We ran r²SCAN + defect scattering theory on the N_i defect in orthorhombic hafnium monosilicide (#62) (remark: not checked against measurements; only the initial slope, as a whole at.% may add far less; spin-orbit coupling would change it) and found that its average residual resistivity per at.% over crystal directions, dilute limit is 71.6 μΩ cm per at.%, its dρ_0,a/dc (c → 0) is 71.0 μΩ cm per at.%, its b-axis residual resistivity per atomic percent in the dilute limit is 64.4 μΩ cm per at.% and its dilute-limit defect resistivity per at.% for current along c is 79.4 μΩ cm per at.%.
We ran RPBE + defect scattering theory on Bi on Al's site in Al (Fm-3m) and found that its dρ_0/dc (c → 0) is 1.31 μΩ cm per at.%.